First-principles data

formula; symmetry; system; theory; remark; result
W2MoSi6; C2/m; -; PET-MAD-S 1.6 (machine-learned potential); -; formation energy per atom -0.4 eV per atom
Ba5P4; Pnma; ε_[001] = -0.8%, uniaxial; CHGNet 0.3.0+D3(BJ) (machine-learned potential); doubtful; "strain energy 0.193 meV/atom; uniaxial stress σ (positive in tension) -0.186 GPa"